Simulation summary

## gaseous GaMe3(thf), name: trimethyl(tetrahydrofuran)gallium
G0W0@ωB97X-D3(BJ)//ωB97X-D3(BJ) results
remark: not checked against measurements
binding energy of occupied level 2 (counted from the highest, with levels of like energy grouped): 10.9 eV
binding energy of occupied level 3 (counted from the highest, with levels of like energy grouped): 12.0 eV
binding energy of occupied level 4 (counted from the highest, with levels of like energy grouped): 12.8 eV
binding energy of occupied level 5 (counted from the highest, with levels of like energy grouped): 13.0 eV
binding energy of occupied level 6 (counted from the highest, with levels of like energy grouped): 13.3 eV
binding energy of occupied level 7 (counted from the highest, with levels of like energy grouped): 13.9 eV

## gaseous GaMe2(dmae), name: (2-dimethylaminoethoxo)dimethylgallium
G0W0@ωB97X-D3(BJ)//ωB97X-D3(BJ) results
remark: not checked against measurements
binding energy of occupied level 2 (counted from the highest, with levels of like energy grouped): 9.6 eV
binding energy of occupied level 3 (counted from the highest, with levels of like energy grouped): 9.9 eV
binding energy of occupied level 4 (counted from the highest, with levels of like energy grouped): 10.3 eV
binding energy of occupied level 5 (counted from the highest, with levels of like energy grouped): 12.1 eV
binding energy of occupied level 6 (counted from the highest, with levels of like energy grouped): 13.2 eV
binding energy of occupied level 7 (counted from the highest, with levels of like energy grouped): 13.3 eV

## gaseous BeF2, name: beryllium difluoride
G0W0@ωB97X-D3(BJ)//ωB97X-D3(BJ) results
remark: not checked against measurements
binding energy of occupied level 2 (counted from the highest, with levels of like energy grouped): 16.2 eV
binding energy of occupied level 3 (counted from the highest, with levels of like energy grouped): 17.3 eV
binding energy of occupied level 4 (counted from the highest, with levels of like energy grouped): 37.2 eV

## gaseous SnF4(OH2), name: aquatetrafluorotin
G0W0@ωB97X-D3(BJ)//ωB97X-D3(BJ) results
remark: not checked against measurements
binding energy of occupied level 2 (counted from the highest, with levels of like energy grouped): 15.0 eV
binding energy of occupied level 3 (counted from the highest, with levels of like energy grouped): 15.3 eV
binding energy of occupied level 4 (counted from the highest, with levels of like energy grouped): 16.5 eV
binding energy of occupied level 5 (counted from the highest, with levels of like energy grouped): 16.7 eV
binding energy of occupied level 6 (counted from the highest, with levels of like energy grouped): 17.7 eV
binding energy of occupied level 7 (counted from the highest, with levels of like energy grouped): 19.5 eV

## gaseous InMe3(PMe3), name: trimethyl(trimethylphosphine)indium
G0W0@ωB97X-D3(BJ)//ωB97X-D3(BJ) results
remark: not checked against measurements
binding energy of occupied level 2 (counted from the highest, with levels of like energy grouped): 9.1 eV
binding energy of occupied level 3 (counted from the highest, with levels of like energy grouped): 12.7 eV
binding energy of occupied level 4 (counted from the highest, with levels of like energy grouped): 12.8 eV
binding energy of occupied level 5 (counted from the highest, with levels of like energy grouped): 13.0 eV
binding energy of occupied level 6 (counted from the highest, with levels of like energy grouped): 14.4 eV
binding energy of occupied level 7 (counted from the highest, with levels of like energy grouped): 14.9 eV

## gaseous AlH3(NH3), name: amminetrihydridoaluminium
G0W0@ωB97X-D3(BJ)//ωB97X-D3(BJ) results
remark: not checked against measurements
binding energy of occupied level 2 (counted from the highest, with levels of like energy grouped): 12.4 eV
binding energy of occupied level 3 (counted from the highest, with levels of like energy grouped): 15.7 eV
binding energy of occupied level 4 (counted from the highest, with levels of like energy grouped): 18.9 eV
binding energy of occupied level 5 (counted from the highest, with levels of like energy grouped): 30.1 eV

## gaseous AlEtCl2, name: dichloro(ethyl)aluminium
G0W0@ωB97X-D3(BJ)//ωB97X-D3(BJ) results
remark: not checked against measurements
binding energy of occupied level 2 (counted from the highest, with levels of like energy grouped): 11.8 eV
binding energy of occupied level 3 (counted from the highest, with levels of like energy grouped): 12.1 eV
binding energy of occupied level 4 (counted from the highest, with levels of like energy grouped): 12.6 eV
binding energy of occupied level 5 (counted from the highest, with levels of like energy grouped): 13.1 eV
binding energy of occupied level 6 (counted from the highest, with levels of like energy grouped): 13.2 eV
binding energy of occupied level 7 (counted from the highest, with levels of like energy grouped): 13.6 eV

## gaseous InMe3(py), name: trimethyl(pyridine)indium
G0W0@ωB97X-D3(BJ)//ωB97X-D3(BJ) results
remark: not checked against measurements
binding energy of occupied level 2 (counted from the highest, with levels of like energy grouped): 10.4 eV
binding energy of occupied level 3 (counted from the highest, with levels of like energy grouped): 10.4 eV
binding energy of occupied level 4 (counted from the highest, with levels of like energy grouped): 11.3 eV
binding energy of occupied level 5 (counted from the highest, with levels of like energy grouped): 12.8 eV
binding energy of occupied level 6 (counted from the highest, with levels of like energy grouped): 12.9 eV
binding energy of occupied level 7 (counted from the highest, with levels of like energy grouped): 13.8 eV

## gaseous AlMe2Ph, name: dimethyl(phenyl)aluminium
G0W0@ωB97X-D3(BJ)//ωB97X-D3(BJ) results
remark: not checked against measurements
binding energy of occupied level 2 (counted from the highest, with levels of like energy grouped): 9.8 eV
binding energy of occupied level 3 (counted from the highest, with levels of like energy grouped): 10.2 eV
binding energy of occupied level 4 (counted from the highest, with levels of like energy grouped): 12.0 eV
binding energy of occupied level 5 (counted from the highest, with levels of like energy grouped): 12.4 eV
binding energy of occupied level 6 (counted from the highest, with levels of like energy grouped): 12.5 eV
binding energy of occupied level 7 (counted from the highest, with levels of like energy grouped): 13.7 eV

## gaseous SnF3Cl, name: chlorotrifluorotin
G0W0@ωB97X-D3(BJ)//ωB97X-D3(BJ) results
remark: not checked against measurements
binding energy of occupied level 2 (counted from the highest, with levels of like energy grouped): 14.8 eV
binding energy of occupied level 3 (counted from the highest, with levels of like energy grouped): 15.6 eV
binding energy of occupied level 4 (counted from the highest, with levels of like energy grouped): 16.5 eV
binding energy of occupied level 5 (counted from the highest, with levels of like energy grouped): 16.8 eV
binding energy of occupied level 6 (counted from the highest, with levels of like energy grouped): 19.2 eV
binding energy of occupied level 7 (counted from the highest, with levels of like energy grouped): 26.7 eV